Computed values

Crystal & Space group & System & Method & Remark & Ionization potential (IP) [eV] \\
\hline
rhombohedral In₄P₃As(112̄0) slab & R3m, #160 & t_film = 4.2 Å & r²SCAN+D4 & - & 5.54 \\
tetragonal NaGaO₂(110) slab & I4̄2d, #122 & t_film = 3.7 Å & MS1 & - & 5.42 \\
monoclinic RbAg₃Te₂(110) slab & C2/m, #12 & t_film = 4.3 Å & r²SCAN & - & 4.47 \\
hexagonal GeI₂ & P6₃mc, #186 & 2D form, 2 ML & r²SCAN+rVV10 & - & 5.97 \\
triclinic FrGaSSe(100) slab & P1̄, #2 & t_film = 11.1 Å & HSE & - & 5.75 \\
Sn2PtS6 & - & neutral Sn vacancy in a sheet, 27-atom cell & r²SCAN & - & 5.77 \\
Ga6Te4SeS & - & neutral S-on-Te antisite (site 4 of 4) in a sheet, 60-atom cell & r²SCAN & doubtful & 5.58 \\
barite-type BaCrO₄(100) slab & - & t_film = 13.5 Å & HSE & - & 6.65 \\
tetragonal Cu₂MoSe₄ & P4̄2m, #111 & 2D form, 2 ML & rev-vdW-DF2 & - & 5.36 \\
Mg2ZnO3 & Cmc21 & (100) surface, 9.8 Å film & GGA-PBEsol & - & 5.45 \\
Al5P4As & Cm & (010) surface, 5.8 Å film & r²SCAN+D4 & - & 5.73 \\
monoclinic PbCdBr₂I₂ & C2/m, #12 & 2D form, 1 monolayer & PBEsol+D3(BJ) & - & 6.29 \\
orthorhombic Pb₃S₂Se(010) slab & Immm, #71 & t_film = 12.0 Å & r²SCAN+SOC & - & 4.66 \\
monoclinic AgGaP₂S₆ & C2, #5 & 2D form, 2 ML & DFT-LDA & - & 5.80 \\
Cu2GaAsSe4 & I-42m & (100) surface, 14.2 Å film & N12-SX & - & 4.67 \\
orthorhombic CoAsS(010) slab & Pca2₁, #29 & t_film = 16.5 Å & PBEsol+U & - & 5.03 \\
trigonal HgBr₂ & P3̄m1, #164 & 2D form, 1 monolayer & DFT-LDA & - & 7.13 \\
monoclinic AsP & P2₁/m, #11 & 2D form, 2 ML & MS1 & - & 5.56 \\
monoclinic AsP₃ & Cm, #8 & 2D form, 3 ML & HSE06+D3(BJ) & doubtful & 5.96 \\
trigonal RaSb₂O₆(101̄1) slab & P3̄1m, #162 & t_film = 11.0 Å & HSEsol & - & 7.84 \\
tetragonal Ag₂HgGeSe₄(100) slab & I4̄2m, #121 & t_film = 5.9 Å & r²SCAN+D3(BJ) & - & 5.89 \\
hexagonal Li₂Ba₂PSb(112̄0) slab & P6̄m2, #187 & t_film = 7.0 Å & r²SCAN & - & 2.96 \\
monoclinic Ba₂CdB₂O₆(100) slab & C2/m, #12 & t_film = 12.7 Å & mBEEF & - & 4.44 \\
monoclinic Sc₂Ge₂Te₅(010) slab & Cm, #8 & t_film = 11.7 Å & GGA-PBEsol & - & 4.89 \\